InLaNi (P31m), point defect Co_Ni (6-fold site), site fraction 1/9; r2SCAN+rVV10; density of states within about 0.4 eV of the Fermi level: 0.735 states/eV per atom
HgS₆Zn₅ (P1); DFT (LDA) (remark: doubtful: the cell and its end members may not have kept one structure); energy of mixing from HgS and ZnS in the P3221 structure: 20.26 meV/atom
O₃Rb₂Sn₂ (R3̄m), neutral point defect V_O, 28-atom supercell, elemental reference states; DFT (LDA) (remark: doubtful: it includes the strain energy of another functional's geometry); formation energy: 4.33 eV
Ni2AgSn (Ama2), (100) surface, 8.8 Å film; DFT (LDA); work function: 4.95 eV
CoInNi₂Sb (P6̄m2), point defect Cd_In, site fraction 1/6; MACE-MPA-0 (machine-learned potential); substitution energy: 0.69 eV
MoNb₂W₂ (Fmm2); DFT-HSE06; calculated band gap: 0.00 eV
ORa, (112̄0) surface slab, around 12 Å in thickness; DFT-HSE06; electron affinity: 0.75 eV
CdI2-type SiS2 (P-3m1); HISS+SOC; calculated band gap: 2.64 eV
Cl₃CuRb(1 0 0) surface (I4/mcm), 3.5-Å-thick slab; BEEF-vdW; work function: 6.26 eV
LuSc3HfN4 (Cm); DFT-r2SCAN; volume: 13.3 Å³ per atom
C₂CeCo (Cc); DFT-HSE06; density of states within about 0.2 eV of the Fermi level: 0.433 states/eV per atom
CuTaTi(1 0 0) surface (P4/nmm), 4.8-Å-thick slab; r2SCAN+D3(BJ); density of states within about 0.2 eV of the Fermi level: 0.823 states/eV per atom
AlCrIn₂O₆ (R3), point defect F_O (site 2 of 2), 16.7% F-doped; DFT-HSE06; calculated widest gap near the Fermi level: 1.295 eV; calculated gap between filled and empty levels: 1.141 eV; net spin moment of the cell: 4 μB; largest spin moment on one atom: 3.271 μB
MgO₄SnZn₂(0 1 0) surface (Cm), 5.0-Å-thick slab; HSE12; electron affinity: 2.06 eV
HfS₄Se₈Sn₂Zr₃ (Cm); rev-vdW-DF2; formation energy: -1.10 eV per atom
Cl₄IRb₅ (C2/m); vdW-DF2; volume: 39.7 Å³ per atom
S₃V₂(101̄1) surface (R3̄c), 9.3-Å-thick slab; DFT-PBEsol; surface energy: 1.16 J/m²
Hf2TaSe4Te2 (C2/m); PET-OMat-S (machine-learned potential) (remark: doubtful: it includes the strain energy of another functional's geometry); formation energy: -0.96 eV per atom
PPtS(1 1 0) surface (P2₁3), 8.2-Å-thick slab; MS-B86bl; density of states within about 0.2 eV of the Fermi level: 0.299 states/eV per atom
CoW(101̄0) surface (R3̄m), 3.9-Å-thick slab; DFT-HSE06 (remark: doubtful: it includes the strain energy of another functional's geometry); surface energy: 2.96 J/m²
Mo₃Nb₂Ta(1 0 1) surface (P4/mmm), 9.1-Å-thick slab; DFT-HSE06; calculated band gap: 0.00 eV
Mg₇SeTe₇Zn (Pmm2); DFT-HSE06; elastic Debye temperature: 205.3 K
Lu₆O₁₂Te (R3̄); HSE06+D3; volume: 12.9 Å³ per atom
BGaNP, point defect Ge_Ga in a sheet, site fraction 1/8; DFT-PBEsol; substitution energy: 1.42 eV